Computed values

1. Cr1 N1 O9 Rb1 U1 (space group P2_1/c): DFT-r2SCAN number of 4p electrons per rubidium atom in filled states 6.0, band center ε_4p − E_VBM of occupied Rb states -7.96 eV, number of 3d electrons per chromium atom in filled states 3.9, band center ε_3d − E_VBM of occupied Cr states -3.72 eV, number of 6d electrons per uranium atom in filled states 1.6, band center ε_6d − E_VBM of occupied U states -3.07 eV
2. Ga1 Ge1 Ru2 (space group P4/mmm): DFT-r2SCAN free-carrier plasma energy without interband screening 6.89 eV, unscreened plasma energy (minimum over polarisation directions) 6.83 eV, lowest plasmon energy ħω_pl 20.89 eV, fraction of incident sunlight absorbed by an opaque specimen 41 %, daylight transmission at 10 nm thickness 29 %, hyperbolic window width 0.00 eV
3. Ba3 N3 Si1 (space group Cmce): r²SCAN+rVV10 formation enthalpy -1.03 eV atom⁻¹
4. O8 P2 Ta1 Tl1 (space group P-3m1): DFT-r2SCAN effective mass of electrons in the (001) plane 0.76 m0
5. TiNb4In (space group Cmmm): DFT-r2SCAN Bader volume averaged over Ti sites 12.5 Å³, Bader volume averaged over Nb sites 18.5 Å³, Bader volume averaged over In sites 22.8 Å³
6. Ca3 Fe6 O16 Sn2 (space group Pm): r²SCAN+U Bader volume averaged over Ca sites 10.9 Å³, Bader volume averaged over Fe sites 7.9 Å³, Bader volume averaged over Sn sites 10.0 Å³, Bader volume averaged over O sites 13.0 Å³
7. Fe3 Ta1 (space group Fm-3m): DFT-r2SCAN magnitude of ms(Ta) with SOC 0.52 Bohr magnetons, total spin moment (SOC included) 5.77 μB per formula unit
8. Mg30 O32 Sr1 Zn1 (space group P4/mmm): r²SCAN shifted to the HSE06 gap direct absorption onset at α = 1 μm⁻¹ 6.45 eV, calculated excess of the optical onset over the energy gap 0.78 eV, direct absorption onset at α = 10 μm⁻¹ 6.94 eV, optical absorption coefficient for vertical transitions at a wavelength of 589 nm 0.00 per μm, limiting efficiency of a 0.5-micrometre-thick solar cell based on the direct absorption spectrum 0.0 %
9. Hf3V8W (space group P3m1): DFT-r2SCAN Bader volume averaged over Hf sites 15.5 Å³, Bader volume averaged over V sites 14.6 Å³, Bader volume averaged over W sites 23.1 Å³
10. Fe2 O8 Pa1 V1 (space group I-4m2): r²SCAN+U effective mass of electrons in the (001) plane 14 m0, electron effective mass along the c axis 5.7 m0
11. Co3 Ni2 S8 (space group P6_3mc): DFT-HSE06 max abs(m) in Ni atomic spheres 1.16 Bohr magnetons, max abs(m) in S atomic spheres 0.19 Bohr magnetons
12. Ba7 O15 Ta3 (space group P1): DFT-r2SCAN Bader volume averaged over Ba sites 23.5 Å³, Bader volume averaged over Ta sites 9.4 Å³, Bader volume averaged over O sites 14.9 Å³
13. K2PaU2Se6 (space group C2/m): r²SCAN+rVV10 hole effective mass along the a axis 3.6 m0, effective hole mass parallel to b 3.7 m0
14. Bi3 Li3 Mg5 Pb1 (space group R3m): r²SCAN+rVV10 electron band mass 0.28 m0
15. K4 Se8 Sn3 (space group Ccce): r²SCAN+rVV10 n-type DOS effective mass 0.51 m0, Nc at 300 K 9e+18 cm⁻³, energy difference between the first and second conduction bands 0.14 eV, effective hole mass 2.7 m0, DOS effective mass m*_DOS (holes) 4.2 m0, valence-band effective DOS at 300 K 2.2e+20 cm⁻³
16. Sb1 Sn3 (space group P4/mmm): r²SCAN+rVV10 real part ε1 of the complex permittivity for 633 nm light -37, dielectric loss factor ε″ at 633 nm wavelength 14